CsNiO2 [C2/m], temperature: 300 / Boltzmann equation in PET-OMat, on a structure that the potential relaxed and DFT didn't (remark: without scattering by spins) / b-axis lattice thermal conductivity at room temperature (machine-learned interatomic potential, phonon BTE) 0.60 W/(m·K) / κ_L along c at room temperature (MLIP-BTE) 6.96 W/(m·K)
cubic magnesium ferrite [Fd-3m, No. 227], (310) facet / r²SCAN+U / ionization potential 5.70 eV
tetragonal MgO6PtTe [P42nm, No. 102] / HSE06 hybrid DFT / E_f -1.25 eV/atom
3C-silicon carbide / the Bethe-Salpeter equation for an X-ray absorption spectrum (on r²SCAN's bands) / BSE absorption cross-section at the first C K-edge peak 2.30 Mb
RbAuAl2Te4 [C2/c] / r2SCAN meta-GGA / E_f -0.63 eV/atom
tetragonal BeLi2S4Si [I-4, No. 82], temperature: 300 / Boltzmann equation in PET-MAD, on a structure that the potential relaxed and DFT didn't / fractional contribution of the wave-like channel to κ_ph at room temperature from the BTE using a machine-learning potential (MLP) 0.77 % / fraction of the scattering of heat-carrying phonons arising from four-phonon (4ph) processes at room temperature in a Boltzmann transport calculation with a machine learning interatomic potential (MLIP) 9.6 % / MFP below which phonons contribute 50% of κ_lat at room temperature (ML potential, BTE) 85.7 nm / aa component of the lattice thermal conductivity tensor at room temperature (phonon Boltzmann equation, ML interatomic potential) 14.30 W/(m·K) / b-axis lattice thermal conductivity at room temperature (machine-learned interatomic potential, phonon BTE) 14.30 W/(m·K) / κ_L along c at room temperature (MLIP-BTE) 16.14 W/(m·K)
rhombohedral AlNa3Nb2O6 [R-3m, No. 166], (10-14) facet / r2SCAN meta-GGA / surface energy σ 1.38 J m-2
V2SiO4 [Fd-3m] / r²SCAN+U / G 109 GPa / Young's modulus 278 GPa
orthorhombic AlLiS4Si [C2221, No. 20] / r²SCAN+rVV10 / E_f -1.11 eV/atom
orthorhombic BNZr3 [Cmcm, No. 63] / r2SCAN meta-GGA / bulk modulus K 175 GPa
BaCu2Ge2O7 [Pnma] / r²SCAN+U / largest atomic magnetic moment 0.68 μB / magnetization 0.00 T / energy by which FM order is favored over the best competing order -35 meV per magnetic atom
tetragonal AuBiCaSr [P4/nmm, No. 129], (101) facet / r2SCAN meta-GGA / surface energy σ 0.50 J m-2
Ti3Mn2NiSb3 [Imm2] / r2SCAN meta-GGA / mean atomic volume 18.5 Å3/atom
LiLa2Mg16 [R3m], (0001) surface / r2SCAN meta-GGA / surface energy σ 0.79 J m-2
rhombohedral Li4LuMgP3 [R3m, No. 160] / r²SCAN+rVV10 / calculated E_g 0.97 eV
triclinic O9Y2Zr3 [P-1, No. 2] / r²SCAN, of the electrons alone, at long wavelengths / optical anisotropy Δn 0.041 / real part of the refractive index 2.122